* In3AlGa2Se6, sheet: PBE (remark: doubtful: it includes the strain energy of another functional's geometry) mixing enthalpy ΔH$_{mix}$ with respect to InGaSe$_{2}$ and InAlSe$_{2}$ in the same 2D structure -2.473 meV/atom